DFT-PBEsol run on double perovskite MgLa2GeO6 finished: ΔE_f = -2.93 eV atom⁻¹
DFT (r2SCAN) run on NbNi2Cu in I4/mmm finished: ΔE_f = -0.14 eV atom⁻¹
MACE-MPA-0 (machine-learned potential) run on Mg4ZnHgO6 in C2/m finished: ΔE_f = -2.10 eV atom⁻¹
rSCAN run on NaPbIrH6 in P3m1 (remark: doubtful: it includes the strain energy of another functional's geometry) finished: ΔE_f = -0.18 eV atom⁻¹
optB86b-vdW run on ordered Rb0.5Cs0.5ZnP in P-3m1 finished: ΔE_f = -0.47 eV atom⁻¹
PET-OMAD-S (machine-learned potential) run on CaZnAl4 in F-43m finished: ΔE_f = -0.03 eV atom⁻¹
DFT (r2SCAN) run on CdNiSnSe4 in I-4 (remark: not the ground state) finished: ΔE_f = -0.40 eV atom⁻¹
MACE-MPA-0 (machine-learned potential) run on Ti4Zn in I4/mmm finished: ΔE_f = -0.08 eV atom⁻¹
PET-OMat-S+D3(BJ) (machine-learned potential) run on Ga2Al5Sb7 in R3m finished: ΔE_f = -0.07 eV atom⁻¹
RPA@PBEsol run on MoTiSiC3 in P3m1 (remark: doubtful: it includes the strain energy of another functional's geometry) finished: ΔE_f = 0.16 eV atom⁻¹
DFT (r2SCAN) run on MgCd2Zn3Te6 in Cm finished: ΔE_f = -0.63 eV atom⁻¹
DFT (r2SCAN) run on Na3SbSe4 in I-42m finished: ΔE_f = -0.83 eV atom⁻¹